DFT results

[r²SCAN] cubic KCaHgSb (P-43m, cubic): bulk modulus = 27 GPa
[MACE-MPA-0+D3(BJ) (machine-learned potential)] rhombohedral LiLaTe2 (R-3m, rhombohedral): bulk modulus = 36 GPa
[PET-MAD-S 1.6 (machine-learned potential)] monoclinic Al2SeS (P2/m, monoclinic): bulk modulus = 36 GPa
[r²SCAN] ZrCo2Al (Fm-3m): bulk modulus = 169 GPa
[r²SCAN] rhombohedral Ti2V3Cu (R-3m, rhombohedral): bulk modulus = 162 GPa
[r²SCAN] tetragonal Sc3PtAu2 (P4/mmm, tetragonal), on the lattice of Sc3PtNi2: bulk modulus = 224 GPa
[PET-MAD-S 1.6 (machine-learned potential)] monoclinic Mg2Zn5STe6 (Cm, monoclinic): bulk modulus = 45 GPa
[MACE-MPA-0 (machine-learned potential)] orthorhombic Cu2ZnPbTe4 (Aem2, orthorhombic): bulk modulus = 35 GPa